Computed values

The reaction O-H* + Hf(NMe2)4 → O-Hf(NMe2)3* + HNMe2 (Hf(NMe2)4 = tetrakis(dimethylamido)hafnium) at a full inhibitor layer of 2,2,6,6-tetramethyl-3,5-heptanedione (enol) (bound by Hthd + OH* → C11H19O2* + H2O; 1.4 per nm²) on amorphous SiO2 film surface with an areal OH density of 4.1/nm² (1.45 nm² periodic slab, gas held at 10 Pa) was studied in transition-state theory on ωB97M-V//r2SCAN+rVV10 (remark: not checked against measurements; from a constrained structure, not a true saddle; one patch of a glass that a learned potential made; the reference layer relaxed to a lower form; the slab has a lower form; with estimated vibrations), where its log10(r_net / s⁻¹) per site at 150 °C, competing reactions neglected equals -8.5, its log10(r_net / s⁻¹) per site at 250 °C, competing reactions neglected equals -7.9 and its log10(r_net / s⁻¹) per site at 350 °C, competing reactions neglected equals -7.5. The reaction [C2H5S]* + Ru(EtCp)2 → EtCp* + [C2H5S]Ru(EtCp) (Ru(EtCp)2 = bis(ethylcyclopentadienyl)ruthenium) at a full inhibitor layer of ethanethiol (bound by EtSH → C2H5S* + ½ H2; 6.3 per nm²) on clean (0001) facet of Ru (1.57 nm² periodic slab, gas held at 10 Pa) was studied in transition-state theory on rev-vdW-DF2//r2SCAN+rVV10 (remark: not checked against measurements; a structure isn't fully relaxed; an inhibitor lifts off the surface, over an unknown barrier; from a constrained structure, not a true saddle; the final products' energy is unknown; with estimated vibrations), where its log10(r_net / s⁻¹) per site at 150 °C, competing reactions neglected equals -63.0, its log10(r_net / s⁻¹) per site at 250 °C, competing reactions neglected equals -51.3 and its log10(r_net / s⁻¹) per site at 350 °C, competing reactions neglected equals -43.3. The reaction Mo(NtBu)2(NMe2)2 → Mo(NtBu)2(NMe2)* + NMe2* (Mo(NtBu)2(NMe2)2 = bis(tert-butylimido)bis(dimethylamido)molybdenum) at a full inhibitor layer of acetylacetone (enol) (bound by Hacac → C5H7O2* + ½ H2; 3.4 per nm²), less one molecule per cell, on TiN(100) (clean surface) (1.78 nm² periodic slab, gas held at 10 Pa) was studied in transition-state theory on optB88-vdW//r2SCAN+rVV10 (remark: not checked against measurements; a product has no bond to the surface, and might desorb; an unconfirmed saddle; with estimated vibrations), where its log10(r_net / s⁻¹) per site at 150 °C, competing reactions neglected equals -24.5, its log10(r_net / s⁻¹) per site at 250 °C, competing reactions neglected equals -21.2 and its log10(r_net / s⁻¹) per site at 350 °C, competing reactions neglected equals -19.0. The reaction O-H* + Ru(EtCp)2 → O-Ru(EtCp)* + EtCpH (Ru(EtCp)2 = bis(ethylcyclopentadienyl)ruthenium) at a full inhibitor layer of aniline (bound by aniline + OH* → C6H6N* + H2O; 4.2 per nm²), less one molecule per cell, on amorphous HfO2 with 6.7 OH per nm² (1.19 nm² cell, gas at 10 Pa) was studied in transition-state theory on optB88-vdW//r2SCAN+rVV10 (remark: not checked against measurements; no saddle was found; one patch of a glass that a learned potential made; the products lie above the transition state; with estimated vibrations), where its log10(r_net / s⁻¹) per site at 150 °C, competing reactions neglected equals -11.9, its log10(r_net / s⁻¹) per site at 250 °C, competing reactions neglected equals -9.0 and its log10(r_net / s⁻¹) per site at 350 °C, competing reactions neglected equals -7.0. Within transition-state theory on optB88-vdW//r2SCAN+rVV10, the reaction HfCl4 → HfCl3* + Cl* at a full inhibitor layer of butylphosphonic acid (bound by BuPO3H2 → PC4H10O3* + ½ H2; 5.4 per nm²) on bare W(110) (1.48 nm² cell, gas at 10 Pa) (remark: not checked against measurements; from a constrained structure, not a true saddle; includes a rearrangement of the surface; the inhibitors move aside, over an unknown barrier; the product can fall back, so it assumes a further step that takes 1 s; the top may be a constrained point on the way into the layer; with estimated vibrations) is found to have a log10(r_net / s⁻¹) per site at 150 °C, competing reactions neglected of -18.0, a log10(r_net / s⁻¹) per site at 250 °C, competing reactions neglected of -14.7 and a log10(r_net / s⁻¹) per site at 350 °C, competing reactions neglected of -12.7. The reaction MeSO3H → O3SMe* + H* (by O-H scission, opening one of the surface's Si-N bonds; MeSO3H = methanesulfonic acid) on amorphous Si3N4 with 4.3×10¹⁴ cm⁻² NH2 and 4.3×10¹⁴ cm⁻² NH (1.16 nm² periodic slab, gas held at 10 Pa) was studied in transition-state theory on ωB97M-V//r2SCAN+rVV10 (remark: r2SCAN+rVV10 missed its lab check on sticking probabilities; a higher saddle may lie on the way; its edge-sharing tetrahedra may be unusually reactive; one patch of a glass that a learned potential made; the product can fall back, so it assumes a further step that takes 1 s; the slab has a lower form; with estimated vibrations), where its log10(r_net / s⁻¹) per site at 150 °C, competing reactions neglected equals 1.6, its log10(r_net / s⁻¹) per site at 250 °C, competing reactions neglected equals -1.3, its log10(r_net / s⁻¹) per site at 350 °C, competing reactions neglected equals -3.3 and its log10(r_net / s⁻¹) per site at 450 °C, competing reactions neglected equals -4.7. Within transition-state theory on rev-vdW-DF2//r2SCAN+rVV10, the reaction O-[C3H9Si]* + GaMe3 → O-GaMe2* + [C3H9Si]Me (GaMe3 = trimethylgallium) at a full inhibitor layer of (dimethylamino)trimethylsilane (bound by SiMe3(NMe2) + H* → SiC3H9* + C2H7N; 2.7 per nm²) on amorphous Al2O3 film surface with an areal OH density of 7.2/nm² (1.11 nm² periodic slab, gas held at 10 Pa) (remark: not checked against measurements; one patch of a glass that a learned potential made; the slab has a lower form; with estimated vibrations) is found to have a log10(r_net / s⁻¹) per site at 150 °C, competing reactions neglected of -19.4, a log10(r_net / s⁻¹) per site at 250 °C, competing reactions neglected of -16.1 and a log10(r_net / s⁻¹) per site at 350 °C, competing reactions neglected of -13.8. The reaction Si(OH)(OtBu)3 → Si(OH)(OtBu)2* + OtBu* (Si(OH)(OtBu)3 = tris(tert-butoxy)(hydroxy)silane) on clean (110) facet of Mo (1.12 nm² periodic slab, gas held at 10 Pa) was studied in transition-state theory on rev-vdW-DF2//r2SCAN+rVV10 (remark: this method missed its lab check on sticking probabilities; crowded by its periodic images; the adsorbed molecule has a nearly broken bond; with estimated vibrations), where its log10(r_net / s⁻¹) per site at 150 °C, competing reactions neglected equals 4.2, its log10(r_net / s⁻¹) per site at 250 °C, competing reactions neglected equals 4.2, its log10(r_net / s⁻¹) per site at 350 °C, competing reactions neglected equals 4.1 and its log10(r_net / s⁻¹) per site at 450 °C, competing reactions neglected equals 3.6. The reaction C6H6N* + H2 → aniline + H* at a full inhibitor layer of aniline (bound by aniline → C6H6N* + ½ H2; 5.4 per nm²) on clean (111) facet of Cu (1.48 nm² periodic slab, gas held at 10 Pa) was studied in transition-state theory on rev-vdW-DF2//r2SCAN+rVV10 (remark: r2SCAN+rVV10 missed its lab check on layers' densities and losses; a higher saddle may lie on the way; the loss may only thin the layer), where its log10(r_net / s⁻¹) per site at 150 °C, competing reactions neglected equals -5.0, its log10(r_net / s⁻¹) per site at 250 °C, competing reactions neglected equals -3.6, its log10(r_net / s⁻¹) per site at 350 °C, competing reactions neglected equals -2.6 and its log10(r_net / s⁻¹) per site at 450 °C, competing reactions neglected equals -1.9.